## Ca6Sb2AsP (P2_1/c, No. 14)
r2SCAN+rVV10 and r2SCAN results
averaged LO-phonon energy ELO: 21 meV

## Sr5SnS6 (C2/m, No. 12)
r2SCAN+rVV10 and r2SCAN results
averaged LO-phonon energy ELO: 28 meV